Relaxed structures from a DFT study of the N vacancy at the perfect screw dislocation in BN (F-43m)

They can include metastable forms and reference structures, such as a clean host or a free molecule. Learned potentials proposed many of the starting structures, and made any amorphous part.

The defect in the dipole's cell (B288N287, charge +1), relaxed in r2SCAN:
575
Lattice="13.5706 -12.5353 1.2763 13.1723 12.5353 -1.2763 0 0 10.2107" pbc="T T T"
N 7.881 5.995 -0.604
B 9.377 6.501 -0.477
N 9.376 8.05 -0.454
N 10.877 3.886 -0.353
N 16.785 6.028 -0.357
B 18.264 6.554 -0.432
N 15.318 3.929 -0.273
B 12.353 4.42 -0.31
B 16.786 4.469 -0.327
N 12.346 5.983 -0.335
B 13.821 6.519 -0.31
N 13.814 8.083 -0.285
B 10.854 8.578 -0.339
B 15.283 8.619 -0.279
N 10.85 10.134 -0.253
N 13.874 1.821 -0.155
B 15.329 2.366 -0.19
N 15.264 10.187 -0.2
B 12.304 10.675 -0.171
N 12.474 -0.291 0.032
N 16.869 -0.236 0.024
B 9.503 0.196 0.01
B 25.088 0.222 0.009
B 2.739 0.28 0.021
B 13.915 0.255 -0.016
B 16.923 -1.805 0.193
N 8.15 -0.384 0.246
B 7.046 0.389 0.243
N 2.703 1.855 0.168
N 11.046 -2.399 0.253
B 4.156 2.399 0.251
B 19.95 -3.898 0.512
N 19.945 -2.337 0.463
B 8.081 -1.857 0.481
N 7.126 1.867 0.505
B 22.022 2.332 0.484
N 22.015 3.896 0.512
B 5.636 4.477 0.46
B 7.135 6.537 0.605
B 6.573 -3.899 0.765
N 6.571 -2.335 0.814
B 21.459 -1.859 0.797
N 20.503 1.865 0.77
B 8.648 2.333 0.792
N 8.638 3.895 0.763
B 19.01 4.476 0.819
N 10.121 5.971 0.845
N 19.014 6.027 0.796
N 5.088 -4.42 0.864
N 17.532 3.952 0.937
B 10.129 4.412 0.865
B 11.603 6.5 0.92
B 16.039 6.543 0.942
N 11.598 8.059 0.948
N 21.525 -0.385 1.032
B 20.422 0.388 1.032
B 17.53 2.397 1.026
N 13.102 3.904 0.999
B 14.571 4.443 0.993
N 14.565 6.006 0.966
N 16.033 8.107 0.965
B 13.068 8.596 1.003
B 3.55 -1.81 1.082
N 11.66 1.797 1.08
N 16.079 1.849 1.11
B 13.118 2.339 1.08
N 13.054 10.161 1.083
B 14.509 10.7 1.119
N 25.847 -0.291 1.244
N 10.288 -0.319 1.343
N 14.67 -0.266 1.302
N 3.495 -0.234 1.252
N 19.07 -0.207 1.297
B 0.543 0.247 1.29
B 11.715 0.225 1.266
B 22.879 0.193 1.265
B 4.92 0.322 1.331
B 16.112 0.284 1.253
B 14.708 -1.83 1.432
N 11.86 -10.737 1.472
B 13.315 -10.2 1.469
B 13.256 -3.93 1.538
N 13.252 -2.377 1.471
B 10.295 -1.876 1.526
N 4.902 1.881 1.525
N 13.299 -8.627 1.554
N 17.722 -8.578 1.62
B 14.761 -8.093 1.558
N 14.76 -6.526 1.605
B 11.791 -6.028 1.622
B 16.235 -5.983 1.613
N 11.796 -4.474 1.604
N 16.23 -4.428 1.59
B 17.711 -3.893 1.628
N 17.69 -2.328 1.55
B 19.161 -1.793 1.58
N 22.802 1.781 1.601
B 10.327 -8.123 1.686
N 10.324 -6.561 1.708
N 8.835 -2.418 1.702
B 6.365 2.411 1.708
N 19.206 -6.506 1.759
B 8.825 -3.948 1.774
N 6.385 3.948 1.783
B 7.329 -5.999 1.95
N 20.703 -4.444 1.873
B 21.257 4.44 1.877
N 7.884 5.995 1.949
N 7.331 -4.444 1.956
N 19.762 3.946 2.046
B 7.886 4.44 1.953
B 22.205 -3.95 2.056
N 22.21 -2.419 2.128
B 19.739 2.41 2.121
B 9.379 6.501 2.075
B 18.264 6.554 2.12
N 9.377 8.05 2.099
B 4.336 -3.898 2.2
B 5.785 -1.795 2.248
N 9.425 1.779 2.227
N 10.877 3.886 2.2
B 12.354 4.42 2.243
B 16.786 4.469 2.225
N 12.347 5.983 2.218
N 16.785 6.027 2.196
B 13.821 6.519 2.243
B 10.855 8.578 2.213
N 4.316 -2.326 2.28
B 23.672 -1.881 2.303
N 18.278 1.877 2.305
B 10.894 2.317 2.28
N 15.317 3.929 2.28
N 13.814 8.083 2.268
B 15.283 8.619 2.274
N 10.85 10.135 2.3
N 13.874 1.821 2.398
B 15.329 2.366 2.363
N 15.264 10.187 2.353
B 12.304 10.675 2.382
N 1.298 -0.263 2.527
N 23.664 -0.319 2.486
N 5.694 -0.204 2.533
B 13.915 0.254 2.537
B 18.294 0.322 2.497
N 12.475 -0.293 2.585
N 16.868 -0.239 2.578
B 9.504 0.196 2.562
B 25.09 0.22 2.561
B 2.74 0.278 2.574
N 14.072 -10.711 2.707
B 15.526 -10.183 2.739
B 12.499 -1.856 2.723
B 16.923 -1.808 2.746
N 2.704 1.853 2.719
B 11.095 -10.22 2.822
N 15.507 -8.59 2.835
B 13.967 -5.986 2.784
N 14.016 -4.469 2.848
B 15.484 -3.915 2.828
N 11.046 -2.4 2.805
N 15.463 -2.355 2.755
N 8.15 -0.384 2.798
B 7.046 0.388 2.796
B 4.159 2.396 2.803
N 11.083 -8.645 2.905
B 12.552 -8.117 2.856
B 16.985 -8.066 2.886
N 12.559 -6.55 2.893
N 16.963 -6.506 2.92
B 11.045 -3.952 2.892
N 4.155 3.956 2.892
B 9.573 -6.031 3.031
B 18.48 -5.974 2.99
N 9.575 -4.484 3.006
N 18.46 -4.42 2.967
N 19.946 -2.337 3.016
B 8.081 -1.858 3.034
B 22.022 2.332 3.036
B 5.641 4.476 3.012
B 19.955 -3.897 3.065
N 7.127 1.866 3.058
N 22.016 3.896 3.064
N 8.086 -6.54 3.157
B 7.139 6.537 3.158
B 6.574 -3.899 3.318
B 21.46 -1.858 3.35
N 20.504 1.865 3.322
B 8.649 2.332 3.345
N 8.638 3.895 3.316
N 19.014 6.027 3.348
N 5.088 -4.42 3.417
N 6.571 -2.336 3.366
B 10.129 4.412 3.418
B 19.01 4.476 3.371
N 10.122 5.971 3.398
N 17.532 3.951 3.489
B 14.571 4.443 3.546
N 14.565 6.006 3.519
B 11.603 6.5 3.473
B 16.039 6.543 3.494
N 11.598 8.059 3.501
N 16.033 8.107 3.517
B 3.55 -1.81 3.635
N 21.526 -0.385 3.584
B 20.422 0.388 3.585
N 11.66 1.796 3.632
B 13.118 2.338 3.632
B 17.53 2.397 3.578
N 13.102 3.904 3.551
B 13.068 8.596 3.556
N 13.054 10.161 3.635
N 16.079 1.848 3.662
B 14.509 10.702 3.672
N 25.847 -0.29 3.797
N 3.494 -0.234 3.805
B 0.543 0.248 3.844
B 11.715 0.225 3.818
B 22.88 0.194 3.818
B 16.112 0.283 3.806
N 10.289 -0.319 3.896
N 14.67 -0.267 3.854
N 19.07 -0.208 3.85
B 4.92 0.322 3.884
N 11.863 -10.734 4.024
B 13.317 -10.212 4.021
N 13.253 -2.381 4.022
B 14.707 -1.832 3.985
N 13.31 -8.614 4.105
B 14.766 -8.184 4.104
N 16.223 -4.441 4.143
B 13.258 -3.938 4.102
N 17.69 -2.33 4.103
B 10.295 -1.877 4.078
B 19.164 -1.793 4.135
N 4.902 1.881 4.076
B 10.329 -8.122 4.239
B 11.798 -6.027 4.185
B 16.339 -5.952 4.173
N 11.797 -4.475 4.156
B 17.726 -3.89 4.186
N 22.803 1.781 4.153
N 10.327 -6.561 4.259
N 19.211 -6.505 4.311
B 8.825 -3.948 4.326
N 8.835 -2.418 4.254
B 6.365 2.411 4.261
N 6.384 3.948 4.334
N 20.704 -4.444 4.426
B 21.256 4.44 4.429
B 7.329 -5.999 4.502
N 7.331 -4.444 4.509
B 7.886 4.44 4.506
N 7.884 5.996 4.501
B 22.206 -3.95 4.609
N 19.761 3.946 4.599
B 9.378 6.501 4.628
N 22.211 -2.419 4.681
B 19.738 2.41 4.674
N 16.785 6.027 4.748
B 18.264 6.554 4.673
N 9.377 8.05 4.651
B 4.336 -3.898 4.752
N 4.316 -2.326 4.832
B 5.785 -1.795 4.801
N 9.425 1.779 4.78
B 10.894 2.317 4.833
N 10.877 3.886 4.753
N 15.317 3.929 4.832
B 12.354 4.42 4.795
B 16.786 4.469 4.778
N 12.346 5.983 4.771
B 13.821 6.519 4.795
N 13.814 8.083 4.821
B 10.855 8.578 4.766
B 15.283 8.62 4.827
B 23.673 -1.88 4.856
N 18.278 1.877 4.857
B 15.329 2.365 4.915
N 10.85 10.135 4.853
N 15.264 10.188 4.905
B 12.304 10.677 4.935
N 23.663 -0.319 5.038
B 18.294 0.322 5.05
N 13.874 1.82 4.95
N 1.298 -0.262 5.08
N 12.475 -0.294 5.136
N 5.694 -0.204 5.085
N 16.869 -0.239 5.13
B 9.503 0.196 5.115
B 25.089 0.222 5.115
B 2.738 0.281 5.126
B 13.915 0.253 5.089
N 14.072 -10.71 5.258
B 15.525 -10.181 5.291
N 15.464 -2.354 5.305
B 12.499 -1.857 5.274
B 16.924 -1.807 5.301
B 7.046 0.389 5.348
N 2.702 1.858 5.269
B 11.095 -10.218 5.377
N 15.507 -8.582 5.367
B 12.554 -8.115 5.418
B 16.986 -8.064 5.428
N 12.562 -6.548 5.429
N 14.018 -4.466 5.381
B 11.045 -3.952 5.445
B 15.485 -3.913 5.389
N 11.046 -2.4 5.358
N 8.15 -0.384 5.351
B 4.156 2.4 5.354
N 11.084 -8.644 5.455
N 16.97 -6.502 5.454
B 13.974 -5.981 5.49
B 18.481 -5.973 5.543
N 18.461 -4.418 5.518
B 9.572 -6.031 5.583
N 9.575 -4.484 5.559
B 19.956 -3.896 5.619
N 19.946 -2.336 5.568
B 8.081 -1.857 5.586
N 7.126 1.867 5.61
B 22.021 2.332 5.589
N 22.015 3.895 5.617
B 5.637 4.478 5.562
N 8.086 -6.54 5.709
B 7.135 6.538 5.711
B 6.573 -3.899 5.871
N 6.571 -2.335 5.919
B 21.46 -1.858 5.903
N 20.503 1.865 5.875
B 8.648 2.333 5.897
N 8.637 3.895 5.869
B 19.009 4.476 5.924
N 19.014 6.027 5.901
N 5.088 -4.42 5.969
N 17.532 3.952 6.042
B 10.129 4.412 5.971
N 10.121 5.971 5.95
B 11.602 6.5 6.026
B 16.039 6.543 6.047
N 21.525 -0.385 6.137
B 20.422 0.388 6.138
B 17.53 2.397 6.131
N 13.102 3.904 6.104
B 14.571 4.443 6.098
N 14.565 6.006 6.071
N 11.598 8.059 6.054
N 16.032 8.107 6.07
B 13.068 8.596 6.108
B 3.549 -1.808 6.187
N 11.66 1.796 6.185
N 16.079 1.849 6.214
B 13.118 2.338 6.185
N 13.054 10.161 6.188
B 14.508 10.703 6.225
N 25.847 -0.29 6.35
N 10.288 -0.319 6.448
N 14.67 -0.266 6.406
N 3.494 -0.232 6.357
N 19.07 -0.207 6.403
B 11.715 0.225 6.37
B 22.879 0.194 6.371
B 0.543 0.252 6.397
B 4.919 0.324 6.437
B 16.112 0.283 6.359
B 14.708 -1.83 6.538
N 11.861 -10.736 6.577
B 13.315 -10.198 6.579
N 13.252 -2.378 6.573
B 10.295 -1.877 6.631
N 4.901 1.883 6.628
N 13.301 -8.626 6.657
N 17.722 -8.576 6.717
B 14.762 -8.089 6.663
N 14.762 -6.524 6.673
B 11.79 -6.027 6.749
B 16.237 -5.981 6.717
N 11.796 -4.474 6.709
N 16.23 -4.427 6.693
B 13.257 -3.932 6.664
B 17.712 -3.892 6.738
N 17.69 -2.327 6.655
B 19.162 -1.793 6.687
N 22.8 1.78 6.706
B 10.327 -8.123 6.793
N 10.323 -6.562 6.811
N 8.835 -2.418 6.807
B 6.363 2.412 6.812
N 19.208 -6.505 6.861
B 8.825 -3.948 6.879
N 6.382 3.949 6.886
N 20.703 -4.443 6.978
B 21.255 4.44 6.982
B 7.328 -5.999 7.055
N 7.33 -4.443 7.062
B 7.884 4.441 7.058
N 7.882 5.996 7.053
B 22.205 -3.95 7.162
N 22.21 -2.419 7.233
B 19.738 2.411 7.226
N 19.761 3.946 7.151
B 9.377 6.501 7.181
B 18.264 6.555 7.225
N 9.376 8.05 7.204
B 4.335 -3.898 7.305
N 9.425 1.78 7.332
N 10.877 3.886 7.305
B 12.353 4.42 7.348
B 16.786 4.469 7.33
N 12.346 5.983 7.324
N 16.785 6.028 7.301
B 13.82 6.519 7.348
B 10.854 8.578 7.319
N 4.316 -2.325 7.385
B 23.672 -1.88 7.408
B 5.784 -1.794 7.354
N 18.278 1.878 7.41
B 10.894 2.317 7.385
N 15.318 3.929 7.385
N 13.814 8.083 7.373
B 15.283 8.62 7.38
N 10.85 10.135 7.405
N 13.874 1.821 7.503
B 15.329 2.366 7.468
N 15.264 10.188 7.458
B 12.304 10.676 7.487
N 1.298 -0.261 7.633
N 23.663 -0.319 7.591
N 5.693 -0.203 7.638
B 13.915 0.254 7.641
B 18.294 0.323 7.602
N 12.474 -0.292 7.689
N 16.869 -0.236 7.682
B 9.503 0.196 7.668
B 25.088 0.223 7.667
B 2.737 0.284 7.68
N 14.071 -10.71 7.812
B 15.523 -10.167 7.847
B 12.499 -1.854 7.828
N 2.702 1.856 7.825
B 11.093 -10.22 7.93
N 15.511 -8.598 7.926
N 14.01 -4.45 7.942
B 15.482 -3.908 7.938
N 11.046 -2.4 7.91
N 15.463 -2.348 7.858
B 16.924 -1.805 7.852
N 8.149 -0.384 7.903
B 7.045 0.389 7.901
B 4.155 2.4 7.908
N 11.078 -8.646 8.01
B 12.548 -8.115 7.969
B 16.981 -8.062 7.984
N 12.544 -6.548 7.991
N 16.977 -6.503 8.011
B 14.008 -6.006 7.976
B 11.044 -3.952 7.999
B 9.57 -6.031 8.137
B 18.463 -5.976 8.092
N 9.574 -4.484 8.112
N 18.458 -4.418 8.07
N 19.945 -2.336 8.12
B 8.08 -1.857 8.139
B 22.02 2.332 8.142
B 5.635 4.478 8.116
B 19.95 -3.898 8.171
N 7.125 1.867 8.163
N 22.013 3.895 8.17
N 8.084 -6.54 8.261
B 7.131 6.537 8.262
B 6.573 -3.899 8.423
N 20.503 1.865 8.428
B 8.647 2.333 8.45
N 8.637 3.895 8.421
N 5.088 -4.42 8.522
N 6.571 -2.335 8.472
B 21.459 -1.859 8.455
B 10.128 4.412 8.523
B 19.009 4.476 8.477
N 10.121 5.971 8.503
N 19.014 6.027 8.454
N 17.532 3.952 8.595
N 14.565 6.006 8.624
B 11.602 6.5 8.579
B 16.039 6.543 8.6
N 11.598 8.059 8.606
N 16.033 8.107 8.623
B 3.549 -1.808 8.74
N 21.525 -0.386 8.69
B 20.421 0.388 8.691
N 11.66 1.797 8.737
B 13.118 2.339 8.738
B 17.53 2.398 8.684
N 13.102 3.904 8.656
B 14.571 4.443 8.651
B 13.068 8.596 8.661
N 13.054 10.161 8.741
N 16.079 1.85 8.767
B 14.509 10.701 8.777
N 25.847 -0.29 8.902
N 3.494 -0.232 8.91
B 11.715 0.225 8.923
B 22.879 0.193 8.924
B 0.543 0.252 8.949
B 16.112 0.285 8.911
N 10.288 -0.319 9.001
N 14.67 -0.264 8.959
N 19.069 -0.207 8.955
B 4.919 0.324 8.99
N 11.86 -10.736 9.13
B 13.315 -10.198 9.13
N 13.251 -2.373 9.128
B 14.707 -1.828 9.09
N 13.299 -8.627 9.211
B 14.764 -8.09 9.217
N 14.76 -6.524 9.244
N 16.229 -4.426 9.246
B 13.26 -3.931 9.207
N 17.689 -2.326 9.208
B 10.294 -1.876 9.184
B 19.161 -1.793 9.238
N 4.901 1.883 9.183
N 17.723 -8.578 9.274
B 10.325 -8.123 9.345
B 11.792 -6.03 9.29
B 16.236 -5.986 9.269
N 11.794 -4.473 9.262
B 17.71 -3.893 9.288
N 22.8 1.78 9.259
N 10.32 -6.562 9.365
N 19.207 -6.506 9.415
B 8.825 -3.948 9.432
N 8.835 -2.418 9.359
B 6.363 2.412 9.366
N 6.382 3.949 9.441
N 20.701 -4.444 9.53
B 21.256 4.44 9.535
B 7.328 -5.999 9.608
N 7.33 -4.443 9.614
B 7.884 4.441 9.611
B 22.203 -3.951 9.714
N 19.761 3.946 9.704
N 22.21 -2.419 9.786
B 19.738 2.411 9.779
B 4.336 -3.898 9.858
N 4.316 -2.326 9.938
B 5.785 -1.794 9.906
N 9.425 1.779 9.885
B 10.894 2.317 9.938
B 23.672 -1.881 9.961
N 18.278 1.878 9.963
N 23.663 -0.319 10.144
N 1.298 -0.262 10.186
N 5.694 -0.203 10.191
B 18.294 0.323 10.155
N 14.071 -10.71 10.365
B 15.524 -10.168 10.4
N 15.463 -2.348 10.411
B 12.498 -1.853 10.379
B 11.093 -10.22 10.481
N 15.51 -8.599 10.487
B 12.547 -8.116 10.518
B 16.981 -8.063 10.539
N 12.543 -6.548 10.544
B 14.008 -6.007 10.511
N 14.01 -4.451 10.496
B 11.045 -3.951 10.548
B 15.482 -3.909 10.487
N 11.078 -8.647 10.562
N 16.976 -6.504 10.572
B 18.462 -5.977 10.644
N 18.458 -4.419 10.624
B 9.571 -6.031 10.688
N 9.574 -4.484 10.665
N 8.085 -6.54 10.815
